1. low-density a-InGaZnO4 (ρ = 4.75 g/cm³), O atom (bonded to 1 In and 2 Ga; 3.01 Å from the defect) at an O vacancy holding two H (charge +2; as one H on metal and a hydroxyl; the missing O was bonded to 1 In, 1 Ga and 1 Zn; nearest metals Ga at 1.8 Å, In at 2.1 Å, Zn at 2.6 Å, Ga at 3.1 Å and Zn at 3.8 Å): LAK on r²SCAN geometries (remark: such values missed their lab check; a learned potential made the glass) ¹⁷O quadrupolar coupling constant C_Q 4.48 MHz
2. bare MgO(100), etch step Cl2(g) → Cl (on 1 Mg) + Cl (on 1 O) (Cl2 breaking its Cl-Cl bond), 1.41 nm² cell: HSE06-D3(BJ)//r²SCAN+rVV10 (remark: not checked against measurements; a lower path may exist) activation energy Ea with respect to the adsorbed reactant state 0.92 eV, ETS (relative to separated reactants) 0.28 eV, reverse activation barrier 0.40 eV
3. clean AlAs(110), band of the umbrella of CH3 bonded to C (3 modes per cell) at the reacting site after the step AsH2C(CH3)3(g) → AsHC(CH3)3* + H* (at two bonded surface atoms (bare Al and bare As)), 1.4 nm² cell: GGA-PBEsol (remark: the product may have lower forms) ω_harm (intensity-weighted mean) 1321 cm⁻¹
4. P42/nmc tetragonal ZrO2, Mn on 6.25% of cation sites, compensating O vacancies on 3.12% of O sites, stress-free, one quasi-random Zr30Mn2O62 cell: r²SCAN+rVV10 ECN(Mn) 5.2, mean bond length of manganese atoms 2.142 Å, ECN(Zr) 6.7, mean bond length of zirconium atoms 2.153 Å, ECN(O) 3.4, mean bond length of oxygen atoms 2.153 Å
5. Cu2O(100) slab with 5.6 bridge-bonded OH per nm² (native Cu oxide model), bis(dimethylamino)dimethylsilane adsorbed, 1.43 nm² cell: transition-state theory on optB88-vdW//r²SCAN+rVV10 (remark: not checked against measurements) Arrhenius activation energy for molecular desorption (250 °C) 1.01 eV, log10 k_des (k_des in s⁻¹) for desorption of the intact molecule at 150 °C 7.3, log10 k_des (k_des in s⁻¹) for desorption of the intact molecule at 250 °C 9.6, log10 k_des (k_des in s⁻¹) for desorption of the intact molecule at 350 °C 11.1, log10 k_des (k_des in s⁻¹) for desorption of the intact molecule at 450 °C 12.2
6. free-standing (001)-cut membrane of rutile-structured TiO2 (P42/mnm) comprising 10 cationic layers, at +2% biaxial strain, bare: r²SCAN+rVV10 (remark: not checked against measurements) mean QTAIM charge of the cations in cation plane 1 from the surface with the higher vacuum level 2.22 e, mean QTAIM charge of the cations in cation plane 2 from the surface with the higher vacuum level 2.32 e, mean QTAIM charge of the cations in cation plane 3 from the surface with the higher vacuum level 2.31 e, mean QTAIM charge of the cations in cation plane 4 from the surface with the higher vacuum level 2.33 e, mean QTAIM charge of the cations in cation plane 5 from the surface with the higher vacuum level 2.33 e, mean QTAIM charge of the cations in cation plane 6 from the surface with the higher vacuum level 2.33 e
7. atomic Cl adsorbed on Si/Ti-terminated C54-TiSi2(131) (axes a < b < c): rev-vdW-DF2 (remark: this method missed its lab check on binding energies) harmonic Gibbs free energy of adsorption at 10 Pa and 200 °C -3.33 eV, harmonic Gibbs free energy of adsorption at 10 Pa and 300 °C -3.13 eV, harmonic Gibbs free energy of adsorption at 10 Pa and 400 °C -2.93 eV
8. Hf0.5Zr0.5O2 (polar orthorhombic, No. 29) doped with In and Ta on 6.25% and 6.25% of the cation sites respectively, stress-free, one quasi-random Hf14Zr14In2Ta2O64 cell, single domain, axis 1 the long one and 3 along the polarization as counted from fluorite: GGA-PBEsol (remark: not checked against measurements) piezoelectric coefficient e33 -1.47 C/m², piezoelectric coefficient e31 -1.85 C/m², piezoelectric coefficient e32 -1.55 C/m², piezoelectric coefficient e15 -0.27 C/m², piezoelectric coefficient e24 0.71 C/m²